First-principles data

With r2SCAN+rVV10, we obtain for As2TeS2 in P-1 a crystallographic density Dx of 3.98 g/cm³, an energy above the convex hull of competing phases of 44 meV per atom and a cohesive energy of the solid of 3.04 eV/atom. With r2SCAN+rVV10, we obtain for triclinic YbSiBr₆ in P-1 a crystallographic density Dx of 4.05 g/cm³, an energy above the convex hull of competing phases of 8 meV per atom, a cohesive energy of the solid of 3.39 eV/atom and a DOS at EF of 0.61 per eV per atom. With r2SCAN+rVV10, we obtain for Al2S3 in P-31m (no spin) a crystallographic density Dx of 2.44 g/cm³ and a cohesive energy of the solid of 4.56 eV/atom. As measured, Al2S3 (P61) has a cohesive energy of 4.59 eV per atom (heats of formation). As measured, Al2S3 (γ, ordered-vacancy wurtzite type, trigonal) has a density of 2.36 g/cm³. Calculations on tetragonal Ca₉Sn₃O in P4/mmm with DFT (r2SCAN) yield a crystallographic density Dx of 3.37 g/cm³, an energy above the convex hull of competing phases of 40 meV per atom and a cohesive energy of the solid of 3.42 eV/atom.